{"compound": "β-Si₃N₄(0001) surface with 6.0 OH and 6.0 NH groups per nm²", "system": "C atom (in C16H40N4Ta, which has no bond to the surface; bonded to 3 H and C; one of 9 alike) of reacted Ta(NtBu)(NEt2)3 (turned into C16H40N4Ta (with H from the slab, with no bond to the surface)), surface concentration Γ = 0.67 nm⁻²", "method": "r²SCAN on r²SCAN+rVV10 geometries", "remark": "the surface is metastable, as it has a lower form; other products may be lower", "Bader charge on C in the ground state [e]": 0.04, "final-state partial charge on C from Bader analysis, including the charge of the core hole [e]": -1.08, "screening electrons gained by the adsorbate with the core hole (Bader count, which overstates charge transfer)": 0.05, "max–min spread in initial-state C 1s chemical shifts among like atoms [eV]": 0.29}
{"compound": "pristine TiN(100)", "system": "C atom (in C4H12NSi; bonded to N and 3 C) of the adsorbed product of the step SiH2(NHtBu)2 → SiH2(NHtBu)* + NHtBu*, surface concentration Γ = 0.86 nm⁻²", "method": "r²SCAN on r²SCAN+rVV10 geometries", "remark": "the program warned about the relaxation's electronic state; the product may have lower forms; the hole is probably overscreened in this small cell", "final-state partial charge on C from Bader analysis, including the charge of the core hole [e]": -0.72, "screening electrons gained by the adsorbate with the core hole (Bader count, which overstates charge transfer)": 0.52}
{"compound": "hydroxylated rutile SnO₂(110) (OH_t 4.7 nm⁻², OH_br 4.7 nm⁻²)", "system": "C atom (in C2F3O2; bonded to 2 O and C) of the adsorbed product of the step OH* + CF3COOH → O2CCF3* + H2O, surface concentration Γ = 0.78 nm⁻²", "method": "r²SCAN on r²SCAN+rVV10 geometries", "remark": "the product may have lower forms", "Bader charge on C in the ground state [e]": 1.78}
{"compound": "α-cristobalite SiO2(101) with 4.9 single silanols per nm²", "system": "C atom (in a molecule with no bond to the surface; bonded to 3 H and N; one of 8 alike) of intact adsorbed Mo(NMe2)4, coverage 0.61 per nm²", "method": "r²SCAN on r²SCAN+rVV10 geometries", "Bader charge on C in the ground state [e]": 0.33, "final-state partial charge on C from Bader analysis, including the charge of the core hole [e]": -0.78, "screening electrons gained by the adsorbate with the core hole (Bader count, which overstates charge transfer)": 0.05, "max–min spread in initial-state C 1s chemical shifts among like atoms [eV]": 0.32}
{"compound": "clean diamond C(100)(2×1), symmetric-dimer reconstruction", "system": "surface C atom (bonded to 3 C, and to C of the adsorbate; 0.1 Å above the adsorbate-free surface's top heavy atom; one of 2 alike) beside reacted acetylacetone (enol) (split into C5H7O2 (on C) and H (on C)), surface concentration Γ = 0.99 nm⁻²", "method": "r²SCAN on r²SCAN+rVV10 geometries", "remark": "other products may be lower", "Bader charge on C in the ground state [e]": 0.00, "final-state partial charge on C from Bader analysis, including the charge of the core hole [e]": -0.97, "max–min spread in initial-state C 1s chemical shifts among like atoms [eV]": 0.19}
{"compound": "hydroxylated α-Al2O3(0001), with 15.3 bridging OH per nm²", "system": "C atom (bonded to H, O and 2 C; one of 3 alike) of intact adsorbed Al(OiPr)3, coverage 0.73 per nm²", "method": "r²SCAN on r²SCAN+rVV10 geometries", "Bader charge on C in the ground state [e]": 0.60, "final-state partial charge on C from Bader analysis, including the charge of the core hole [e]": -0.54, "screening electrons gained by the adsorbate with the core hole (Bader count, which overstates charge transfer)": 0.08, "max–min spread in initial-state C 1s chemical shifts among like atoms [eV]": 0.20}
{"compound": "(OH + H)/Si₀.₅Ge₀.₅(100) (Si–OH and Ge–H on each dimer, alternate sides of the row)", "system": "C atom (in C5H2F6O2; bonded to 3 F and C; one of 2 alike) of reacted hexafluoroacetylacetone (enol) (inserted into a surface Ge-Si bond), surface concentration Γ = 0.82 nm⁻²", "method": "r²SCAN on r²SCAN+rVV10 geometries", "remark": "one random arrangement of the alloy; other products may be lower; less sure, as electrons probably drifted into a level that the hole pulls down", "final-state partial charge on C from Bader analysis, including the charge of the core hole [e]": 0.84, "screening electrons gained by the adsorbate with the core hole (Bader count, which overstates charge transfer)": 0.18}
{"compound": "pristine molybdenum (110) substrate", "system": "C atom (bonded to H and 2 C, and to Mo of the surface; one of 2 alike) of intact adsorbed CoCp2, surface concentration Γ = 0.89 nm⁻²", "method": "r²SCAN on r²SCAN+rVV10 geometries", "remark": "partly dissociated, with a bond stretched by over 18%", "Bader charge on C in the ground state [e]": -0.27, "final-state partial charge on C from Bader analysis, including the charge of the core hole [e]": -1.15, "screening electrons gained by the adsorbate with the core hole (Bader count, which overstates charge transfer)": 0.87, "max–min spread in initial-state C 1s chemical shifts among like atoms [eV]": 0.10}
{"compound": "adsorbate-free Ge(100) with buckled Ge-Ge dimers in a p(2×2) arrangement", "system": "C atom (in C5H5; bonded to H and 2 C; C-C 1.36 to 1.45 Å; one of 2 alike) of the adsorbed product of the step MgCp2 → Mg(C5H5)* + C5H5*, surface concentration Γ = 0.78 nm⁻²", "method": "r²SCAN on r²SCAN+rVV10 geometries", "remark": "the product may have lower forms", "Bader charge on C in the ground state [e]": -0.12, "final-state partial charge on C from Bader analysis, including the charge of the core hole [e]": -1.24, "screening electrons gained by the adsorbate with the core hole (Bader count, which overstates charge transfer)": 0.34, "max–min spread in initial-state C 1s chemical shifts among like atoms [eV]": 0.09}
{"compound": "pristine aluminum (111) substrate", "system": "C atom (in C4F4; bonded to 2 F and C, and to Al of the surface) of reacted hexafluorobutadiene (split into 2 × F (on Al) and C4F4 (on Al)), surface concentration Γ = 0.91 nm⁻²", "method": "r²SCAN on r²SCAN+rVV10 geometries", "remark": "other products may be lower", "Bader charge on C in the ground state [e]": 0.55, "final-state partial charge on C from Bader analysis, including the charge of the core hole [e]": -0.07, "screening electrons gained by the adsorbate with the core hole (Bader count, which overstates charge transfer)": 0.55}
{"compound": "OH/H-terminated Si(100)-(2×1) (one of each per dimer, all OH on the same side of the dimer row)", "system": "C atom (in COS; bonded to O and S, and to Si of the surface) of reacted COS (inserted into a surface Si-Si bond), surface concentration Γ = 0.85 nm⁻²", "method": "r²SCAN on r²SCAN+rVV10 geometries", "remark": "the surface is metastable, as it has a lower form; other products may be lower; less sure, as electrons probably drifted into a level that the hole pulls down", "final-state partial charge on C from Bader analysis, including the charge of the core hole [e]": -0.83, "screening electrons gained by the adsorbate with the core hole (Bader count, which overstates charge transfer)": 0.68}